Computed values

| Formula | Symmetry | System | Functional | Result |
|---|---|---|---|---|
| CuH6IrK2 | P-3m1, #164 | +1% (0001) biaxial strain, out-of-plane dimension fixed | DFT (PBEsol) | ΔE vs. the undeformed cell 0.279 meV per atom; mean biaxial stress (tension positive) 0.523 GPa |
| Hg4Se5TeZn2 | P3m1, #156 | (10-10) in-plane biaxial strain of +3% | Stillinger-Weber (force field) | ΔE vs. the undeformed cell 12.24 meV per atom; mean biaxial stress (tension positive) 2.387 GPa |
| Al2InNP2 | I-4m2, #119 | -3% strain applied along the [001] axis | DFT (r2SCAN) | ΔE vs. the undeformed cell 3.669 meV per atom; uniaxial normal stress (compression negative) -2.098 GPa |
| GaIn3PSb3 | Pm, #6 | [001], [010] shear strain component = +4.5% | DFT (LDA) | ΔE vs. the undeformed cell 5.196 meV per atom; shear stress component 1.234 GPa |
| Ag3KSe4Zr | P-43m, #215 | uniaxial strain ∥ [110]: +1.6%, transverse dimensions constant | DFT (LDA) | ΔE vs. the undeformed cell 1.007 meV per atom; uniaxial normal stress (compression negative) 0.722 GPa |
| Ga2S2Te | I41md, #109 | -1.5% strain applied along the [100] axis | WC | ΔE vs. the undeformed cell 1.062 meV per atom; uniaxial normal stress (compression negative) -0.796 GPa |
| β-hafnium molybdate | C2/c, #15 | uniaxial strain ∥ [100]: +3%, transverse dimensions constant | DFT (r2SCAN) | ΔE vs. the undeformed cell 7.014 meV per atom; uniaxial normal stress (compression negative) 5.638 GPa |
| AgBaGa3 | I4mm, #107 | (001) in-plane biaxial strain of +0.8% | MACE-MPA-0 (machine-learned potential) | ΔE vs. the undeformed cell 0.510 meV per atom; mean biaxial stress (tension positive) 0.431 GPa |
| Pb3SSe2SnTe | Pmm2, #25 | uniaxial strain ∥ [100]: +2%, transverse dimensions constant | PET-OMat-S (machine-learned potential) | ΔE vs. the undeformed cell 2.599 meV per atom; uniaxial normal stress (compression negative) 1.344 GPa |
| Cu4S3Se3Zr2 | Cm, #8 | -4.5% (001) biaxial strain, out-of-plane dimension fixed | PET-MAD-S 1.6 (machine-learned potential) | ΔE vs. the undeformed cell 42.40 meV per atom; mean biaxial stress (tension positive) -8.225 GPa |
| BGaNP | Pmc21, #26 | uniaxial strain ∥ [100]: -3.6%, transverse dimensions constant | DFT (PBEsol) | ΔE vs. the undeformed cell 16.32 meV per atom; uniaxial normal stress (compression negative) -12.42 GPa |
| MgO2Zn | P-4m2, #115 | (001) in-plane biaxial strain of +2% | DFT (r2SCAN) | ΔE vs. the undeformed cell 2.570 meV per atom; mean biaxial stress (tension positive) 1.747 GPa |
| LaCr2Si2C | P4/mmm | +1% uniaxial strain along [001] | SevenNet-0 (machine-learned potential) | ΔE vs. the undeformed cell 0.602 meV per atom; uniaxial normal stress (compression negative) 1.321 GPa |
| B20 CoSi | P213 | +1.5% uniaxial strain along [111] | HISS | ΔE vs. the undeformed cell 2.043 meV per atom; uniaxial normal stress (compression negative) 4.484 GPa |
| chalcostibite copper antimony disulfide | - | +3% strain applied along the [100] axis | DFT (r2SCAN) | ΔE vs. the undeformed cell 5.695 meV per atom; uniaxial normal stress (compression negative) 2.861 GPa |
| HgO2Zn | C2/c, #15 | (001) in-plane biaxial strain of -3% | DFT (PBEsol) | ΔE vs. the undeformed cell 8.409 meV per atom; mean biaxial stress (tension positive) -3.373 GPa |
| BaO8PdV2 | P-3, #147 | (11-20) in-plane biaxial strain of -2% | DFT (PBEsol) | ΔE vs. the undeformed cell 3.471 meV per atom; mean biaxial stress (tension positive) -2.027 GPa |
| lutetium titanate (Lu2Ti2O7) | C2/m, #12 | +3% strain applied along the [001] axis | DFT (r2SCAN) | ΔE vs. the undeformed cell 5.137 meV per atom; uniaxial normal stress (compression negative) 3.942 GPa |
| AsGa3N2 | P3m1, #156 | (10-10) in-plane biaxial strain of -2% | PET-MAD-S 1.6 (machine-learned potential) | ΔE vs. the undeformed cell 8.571 meV per atom; mean biaxial stress (tension positive) -4.851 GPa |
| GeSi2 | I41/amd, #141 | -2% strain applied along the [100] axis | GFN1-xTB (tight binding) | ΔE vs. the undeformed cell 3.289 meV per atom; uniaxial normal stress (compression negative) -2.327 GPa |
| CaGe | Cmcm, #63 | +3% (001) biaxial strain, out-of-plane dimension fixed | MACE-MPA-0 (machine-learned potential) | ΔE vs. the undeformed cell 14.72 meV per atom; mean biaxial stress (tension positive) 2.905 GPa |
| 2H-tin disulfide | P-3m1, #164 | +0.8% strain applied along the [11-20] axis | r2SCAN+D3(BJ) | ΔE vs. the undeformed cell 0.531 meV per atom; uniaxial normal stress (compression negative) 0.962 GPa |
| Cl4LiY | C2/m, #12 | uniaxial strain ∥ [010]: +2%, transverse dimensions constant | r2SCAN+D3(BJ) | ΔE vs. the undeformed cell 1.717 meV per atom; uniaxial normal stress (compression negative) 1.087 GPa |
| cinnabar (mercury sulfide) | P3221, #154 | (11-20) in-plane biaxial strain of +0.8% | PET-MAD-S 1.6+D3(BJ) (machine-learned potential) | ΔE vs. the undeformed cell 0.529 meV per atom; mean biaxial stress (tension positive) 0.429 GPa |
| AgCuIn2Te4 | I-42m, #121 | (001) in-plane biaxial strain of -2% | r2SCAN+D3(BJ) | ΔE vs. the undeformed cell 4.157 meV per atom; mean biaxial stress (tension positive) -1.076 GPa |
| wurtzite ZnS | P63mc | -1% biaxial strain in the (10-10) plane | DFT (r2SCAN) | ΔE vs. the undeformed cell 1.839 meV per atom; mean biaxial stress (tension positive) -1.440 GPa |
| Ba2BrH3 | P-3m1, #164 | [11-20], [1-100] shear strain component = +4.5% | AM05 | ΔE vs. the undeformed cell 2.743 meV per atom; shear stress component 0.915 GPa |
| tetragonal zircon bismuth vanadate | I41/amd, #141 | +4.5% strain applied along the [001] axis | DFT (PBEsol) | ΔE vs. the undeformed cell 16.67 meV per atom; uniaxial normal stress (compression negative) 7.963 GPa |
| gallium nitride (GaN) | R3m, #160 | (0001) in-plane biaxial strain of +0.8% | Tersoff (force field) | ΔE vs. the undeformed cell 1.899 meV per atom; mean biaxial stress (tension positive) 3.314 GPa |
| CaCu2S4Si | I-42m, #121 | -0.8% strain applied along the [100] axis | SevenNet-l3i5 (machine-learned potential) | ΔE vs. the undeformed cell 0.165 meV per atom; uniaxial normal stress (compression negative) -0.316 GPa |
| BCu2GaTe4 | I-4, #82 | +1% strain applied along the [100] axis | r2SCAN+D4 | ΔE vs. the undeformed cell 0.476 meV per atom; uniaxial normal stress (compression negative) 0.644 GPa |
| TiSi2-type Al2Ru | - | (001) in-plane biaxial strain of -3% | DFT (r2SCAN) | ΔE vs. the undeformed cell 33.34 meV per atom; mean biaxial stress (tension positive) -13.86 GPa |